First-principles data

[DFT (r2SCAN)] indium gallium oxide (amorphous, 1 In per 1 Ga), Ga atom (bonded to 4 O and 1 H; to 5 O without the defect; 2.08 Å from the defect) at an O vacancy holding one H (charge +1; as H on metal; the missing O was bonded to 2 In and 2 Ga; nearest metals In at 2.2 Å, Ga at 2.4 Å, Ga at 2.4 Å, In at 2.8 Å and Ga at 3.4 Å) (remark: such values missed their lab check; a learned potential made the glass): ⁷¹Ga C_Q = 21.7 MHz, asymmetry parameter η of the electric field gradient tensor = 0.69
[HSE06 on r²SCAN geometries] gallium zinc oxide (amorphous, 1 Ga per 1 Zn), Ga atom (bonded to 4 O; 3.19 Å from the defect) at an O vacancy holding one H (charge +1; as H on metal; the missing O was bonded to 2 Ga and 2 Zn; nearest metals Zn at 1.6 Å, Zn at 1.9 Å, Ga at 3.1 Å, Zn at 3.1 Å and Ga at 3.2 Å) (remark: such values missed their lab check; a learned potential made the glass; includes a lasting rearrangement of the glass): ⁷¹Ga C_Q = 21.3 MHz
[LAK on r²SCAN geometries] amorphous In-Ga-Zn oxide (In:Ga:Zn = 1:3:6), Ga atom (bonded to 4 O; 3.07 Å from the defect) at an O vacancy (charge +2; the missing O was bonded to 1 In, 2 Ga and 1 Zn; nearest metals Zn at 2.3 Å, In at 2.6 Å, Ga at 2.8 Å, Ga at 2.9 Å and Ga at 3.1 Å) (remark: such values missed their lab check; a learned potential made the glass; the sign means little, as η is near 1): ⁷¹Ga C_Q = 9.6 MHz
[LAK on r²SCAN geometries] InGaZnO4 in the amorphous state, Ga atom (neighbours O at 1.80, 1.86 and 1.98 Å; H at 1.55 Å; nearest metal Zn at 2.77 Å; 1.55 Å from the defect) at an O vacancy holding one H (charge -1; as H on metal; the missing O was bonded to 2 Ga and 1 Zn; nearest metals Ga at 1.6 Å, Zn at 1.6 Å, Ga at 1.9 Å, Zn at 3.6 Å and Ga at 3.8 Å) (remark: such values missed their lab check; a learned potential made the glass; metals trap two of the electrons, and in HSE06 such forms are almost never as stable as charge +1; includes a lasting rearrangement of the glass; the sign means little, as η is near 1): ⁷¹Ga C_Q = 29.0 MHz, asymmetry parameter η of the electric field gradient tensor = 0.90